formula & symmetry & case & method & remark & energy of substitution [eV] \\
\hline
InAg₂Mg₂ & P4/mbm & zinc atom occupying an indium lattice site, sublattice concentration 1/6 & r2SCAN & doubtful & 0.5 \\
Pt2CuAl & P4/mmm & Ge substituting for Pt, 1 in 16 & BEEF-vdW & doubtful: it includes the strain energy of another functional's geometry & 1.9 \\